Simulation summary

| Crystal | Space group | System | Theory | Remark | Result | experimental value |
|---|---|---|---|---|---|---|
| Pb3GaMn4 | No. 146 | - | PBEsol | - | density of states N(E) averaged over approximately E_F ± 0.2 eV 0.835 states/eV per atom; degree of spin polarisation around E_F -47.80 %; maximum spin magnetic moment on a single atom 2.837 μ_B | - |
| Sn3TaSe8 | No. 156 | - | MS1 | doubtful: the average over energy may be far from the value at the Fermi level itself, and can even change the other way | density of states N(E) averaged over approximately E_F ± 0.4 eV 0.204 states/eV per atom | - |
| SnZnSCl2 | No. 63 | -1.6% [001] uniaxial strain | rev-vdW-DF2 | - | strain energy 0.854 meV atom⁻¹; uniaxial stress (tension positive) -0.753 GPa | - |
| Cd4ZnHgS6 | P1 | - | HSE06 | - | theoretical density 5.107 g/cm3; average distance from each atom to its closest neighbor 2.467 Å; a 7.121 Å; b-axis length 7.125 Å; unit-cell parameter c 7.124 Å; S-site bond length averaged over the 4 nearest neighbours 2.521 Å | - |
| alpha-PbO | P4/nmm | -1% uniaxial strain along [100] | LDA | - | calculated bandgap 1.04 eV | unstrained PbO (α-PbO litharge, tetragonal, P4/nmm): band gap 1.92 eV |
| Mg3AuRh4 | No. 65 | - | r2SCAN | - | theoretical density 9.462 g/cm3; average distance from each atom to its closest neighbor 2.667 Å | - |
| Pb2Pd2Y | No. 139 | - | PBEsol | - | heat of formation -0.33 eV per atom | - |
| PtNi2IrSc2 | No. 15 | under +1.12% shear between [001] and [010] | HISS | - | calculated bandgap 0.00 eV | - |
| Be4Hg2SeTe5 | No. 156 | - | PET-OMAD-S+D3(BJ) (machine-learned potential) | without LO-TO splitting | top zone-centre optical mode 537 cm-1 | - |
| Sn2In3Au4Sb | No. 156 | - | SCAN | - | density of states N(E) averaged over approximately E_F ± 0.2 eV 0.329 states/eV per atom | - |
| Ga2Ag3Ni3 | No. 47 | - | r²SCAN+rVV10 | - | density of states N(E) averaged over approximately E_F ± 0.2 eV 0.399 states/eV per atom | - |
| GaFeTi | No. 107 | at the lattice parameters of VFeGa | r²SCAN+SOC | - | density of states N(E) averaged over approximately E_F ± 0.2 eV 0.865 states/eV per atom | - |
| Ga2Mn2Si | No. 164 | -2% (0001) biaxial strain | r2SCAN | - | density of states N(E) averaged over approximately E_F ± 0.2 eV 0.425 states/eV per atom; degree of spin polarisation around E_F -29.95 %; maximum spin magnetic moment on a single atom 2.439 μ_B | - |
| C26H12Br4FeO2S12 | No. 15 | +1% (001) biaxial strain | r²SCAN+D3(BJ) | - | magnetic moment 0.09 μB/atom | - |
| Ga4Ni4Ru3FeMn4 | No. 215 | uniaxially strained by +1.5% along [111], zero transverse strain | r²SCAN+rVV10 | - | magnetic moment 1.03 μB/atom | - |
| L12 Pd3Fe | - | -1.6% [110] uniaxial strain | PBEsol+SOC | - | density of states N(E) averaged over approximately E_F ± 0.2 eV 0.904 states/eV per atom; maximum spin magnetic moment on a single atom 3.239 μ_B; maximum absolute site-resolved orbital moment m_orb 0.075 μ_B | unstrained Pd3Fe (Cu3Au (L1_2) type, ordered, Pm-3m): ordered moment 3 μB (for Fe, extrapolated to 0 K, neutron diffraction and magnetization) |
| FeMn2Ba3O9 | No. 156 | - | PBEsol | - | theoretical density 6.679 g/cm3; average distance from each atom to its closest neighbor 2.057 Å; a 5.527 Å; unit-cell parameter c 6.781 Å; Ba-site bond length averaged over the 12 nearest neighbours 2.766 Å | - |
| Ga2TlAg3Se6 | No. 82 | - | r²SCAN+D3(BJ) | - | calculated lowest direct band-gap energy E_dir 0.331 eV | - |
| Mg2GeO4 | Cmc21 | on the lattice of Mg2SiO4 | HSE06 | - | average distance from each atom to its closest neighbor 1.883 Å; Ge-site bond length averaged over the 6 nearest neighbours 1.880 Å | - |
| ReWSeS3 | - | freestanding sheet, -2% uniaxial strain along the shortest lattice vector | r2SCAN | - | resulting in-plane strain in the transverse direction 0.478 % | - |
| SnMg2SiN4 | No. 82 | - | PBEsol+D3 | - | electron effective mass 0.26 m₀ | - |
| WSSe | No. 6 | +0.75% [001] uniaxial strain | r²SCAN+D3(BJ) | - | electron effective mass 0.49 m₀ | - |
| C2P2O6S2 | C2/c | at 6 GPa | rVV10 | - | calculated lowest direct band-gap energy E_dir 1.605 eV | - |
| Al5Ru3Ti | No. 44 | - | r2SCAN | - | density of states N(E) averaged over approximately E_F ± 0.2 eV 0.401 states/eV per atom | - |
| Ti2S3Te | P3m1 | at 4 GPa | TM | - | density of states N(E) averaged over approximately E_F ± 0.2 eV 0.338 states/eV per atom | - |
| C6H8N8S8 | No. 12 | under 3 GPa | rVV10 | - | atomic volume 12.1 Å^3/atom | - |
| MnNi3La2Ge4 | No. 115 | - | r2SCAN | - | density of states N(E) averaged over approximately E_F ± 0.2 eV 0.554 states/eV per atom; G_Hill 54.76 GPa; VRH Young's modulus 140.5 GPa; elastic constant C11 184.7 GPa; elastic constant C12 53.98 GPa; elastic constant C13 83.78 GPa | - |
| CoGaInScO6 | No. 146 | - | PBE0 | - | calculated bandgap 5.32 eV | - |
| Ta3ReS8 | P-6m2 | +3% biaxial strain in the (0001) plane | r²SCAN+D3(BJ) | - | strain component in the direction normal to (0001) -0.594 % | - |
| SnSc5ZrIn | No. 38 | - | r2SCAN | - | atomic volume 22.8 Å^3/atom | - |
| Co4Ni3 | No. 139 | - | MEAM (force field) | - | atomic volume 11.1 Å^3/atom | - |
| Ti3SeTe5 | P3m1 | - | r²SCAN+D3(BJ) | - | density of states N(E) averaged over approximately E_F ± 0.2 eV 0.404 states/eV per atom | - |